Calculations on LuYZrTa (Pmm2) (at 4 GPa) with GGA-PBEsol yield a DOS within ~0.2 eV of E_F of 0.909 states/eV per atom and a ⟨v_F⟩ of 2.750 10⁵ m/s. Calculations on L12 Fe₃Pt with LDA yield a DOS within ~0.2 eV of E_F of 1.411 states/eV per atom, a ⟨v_F⟩ of 2.846 10⁵ m/s, a spin polarization near the Fermi level of -10.10 % and a largest local spin magnetic moment μ_spin of 2.395 μB. In experiments on it, the ordered moment is 2.7 μB (ordered fcc, for Fe).